Simulation summary

Formula & Symmetry & System & Method & Remark & Result \\
\hline
tetragonal Pd$_{2}$BaP$_{4}$(100) & I4/mmm, No. 139 & 10.2 Å thick film & r²SCAN-L & - & electron work function 4.20 eV \\
hexagonal RuO$_{3}$ & P6$_{3}$22, No. 182 & S substituting for O, 1 in every 18 substituted & MACE-MPA-0 (machine-learned potential) & - & substitution energy E$_{sub}$ -0.17 eV \\
triclinic Ge$_{15}$C & P1, No. 1 & neutral missing Ge atom (site 2 of 15), 32-site supercell & SOGGA11 & - & density of electronic states g(E) within roughly 0.4 eV on either side of the Fermi level 0.200 states/eV per atom \\
α-MoNiO$_{4}$ & - & Zn substituting for Ni (site 2 of 2), 1 in every 4 substituted & MVS & - & total spin moment per cell 6 μB; maximum local spin moment 1.667 μB \\
Sr2Ir2Sn & C2/c & (100) surface, 9.9 Å film & r²SCAN+SOC & - & density of electronic states g(E) within roughly 0.2 eV on either side of the Fermi level 0.804 states/eV per atom \\
ThIrAl & P-62m & - & r2SCAN & - & density of electronic states g(E) within roughly 0.2 eV on either side of the Fermi level 0.534 states/eV per atom \\
rhombohedral AlCrGa$_{2}$O$_{6}$ & R3, No. 146 & - & OFR2 & - & net magnetic moment μ 0.30 μB per atom \\
monoclinic ordered In$_{0.8}$Ga$_{0.2}$P$_{0.2}$Sb$_{0.8}$ & Cm, No. 8 & - & HSE06 & - & computed lowest direct bandgap 0.364 eV \\
monoclinic ordered LaGaTeSe$_{0.5}$S$_{0.5}$ & Pm, No. 6 & - & MS2 & doubtful: it includes the strain energy of another functional's geometry & formation enthalpy -1.28 eV atom⁻¹ \\
Ir4Si5 & P21/m & Sb substituting for Ir (next to 3 Ir and 7 Si), 1 in 16 & r2SCAN & - & a-axis length 5.880 angstrom; unit-cell edge length b 3.726 angstrom; c lattice constant 12.37 angstrom; mean distance between the dopant and its 10 nearest neighbours 2.764 angstrom; relative change in volume per atom 2.320 % \\
Mg2Pb2SnS5 & R3m & neutral Pb vacancy (site 1 of 2), 30-atom cell & HSE06 & - & computed widest DOS gap near the Fermi level E$_{F}$ 1.754 eV; computed HOMO-LUMO gap 1.754 eV \\
tetragonal Zn$_{2}$CuMgSe$_{4}$ & I$\bar{4}$2m, No. 121 & - & PET-OMat-S (machine-learned potential) & - & elastic stiffness constant C$_{44}$ 21.88 GPa; Poisson's ratio (Voigt–Reuss–Hill average) 0.369; longitudinal sound velocity v$_{l}$ (polycrystalline) 3.979 km s⁻¹; transverse wave speed c$_{T}$ in a polycrystalline solid 1.815 km s⁻¹; elastic Debye temperature θ$_{D}$ 212.0 K \\